DFT results

crystal & theory & remark & result \\
\hline
the reaction Si(CH3)3* → Si(CH3)2* + CH3* on Mo(110) & rev-vdW-DF2 & not checked against measurements & reaction energy (each species adsorbed separately) -0.39 eV \\
dissociation of adsorbed RuH$_2$(PF$_3$)$_4$ into adsorbed RuH$_2$(PF$_3$)$_3$ and PF$_3$ on the Al-terminated RuAl(100) surface & rev-vdW-DF2 & this method missed its lab check; only an estimate, as no saddle converged; the top lies below the separated reactants or products & activation barrier from the adsorbed reactant -0.09 eV; energy of the transition state relative to the gas-phase reactant -0.73 eV \\